ordered Cs0.25K0.75Cl (space group #221); rSCAN (remark: doubtful: it includes the strain energy of another functional's geometry); E_mix (ref. KCl and CsCl, both Fm-3m) 42.55 meV/atom